First-principles data

[r2SCAN meta-GGA] Na2Bi2O2SSe (space group P4mm) (remark: without LO-TO splitting): highest phonon wavenumber at q = 0 (without LO–TO splitting) = 449 cm⁻¹
[BEEF-vdW] In4GaP2Sb3 (space group R3m) (remark: without LO-TO splitting): highest phonon wavenumber at q = 0 (without LO–TO splitting) = 314 cm⁻¹
[PET-OMAD-S (machine-learned potential)] Pb3Sn2SeTe4 (space group I4mm), +2.4% uniaxial strain along [100] (remark: without LO-TO splitting): highest phonon wavenumber at q = 0 (without LO–TO splitting) = 114 cm⁻¹
[DFT-LDA] CaPbTe2 (space group R-3m) (remark: without LO-TO splitting): highest phonon wavenumber at q = 0 (without LO–TO splitting) = 183 cm⁻¹